{"formula": "ordered Ga0.5Al0.5P", "sg": "R3m", "case": "+1.5% biaxial strain in the (0001) plane", "xc": "GFN1-xTB (tight binding)", "volume [Å³ per atom]": 22}